Computed values

Q: What does r2SCAN+D3(BJ)-ATM give for a neutral Br vacancy (V_Br) in NbOBrI₂ (C2) (30-atom cell, chemical potentials of the pure elements) (remark: doubtful: it includes the strain energy of another functional's geometry)?
A: The formation energy E_f is 2.70 eV.